Ag1 Al2 Au1 O4 [#187] by vdW-DF-C09 -> volume 11.2 Å³/atom
SrPdSb2O6 [R3] by rSCAN -> volume 15.1 Å³/atom
CdBe3S3Se [Amm2] by PET-MAD-S 1.6 (machine-learned potential) -> Hill shear modulus 35.73 GPa, polycrystalline Young's modulus (Hill) 92.83 GPa, Poisson's ratio (Voigt–Reuss–Hill average) 0.299, longitudinal sound velocity v_l (polycrystalline) 5.824 km s⁻¹, polycrystalline transverse sound velocity 3.117 km s⁻¹, elastic-constant Debye temperature T_D 397.3 K
MgYPd [Pnma] by PET-OMat-S (machine-learned potential) -> K_0 68 GPa